PbSiGe2 (space group Pmm2), +0.75% biaxial strain in the (001) plane by DFT (r2SCAN) -> longest distance from Si to its first shell of neighbours 2.654 Å, strain normal to the (001) plane -0.611 %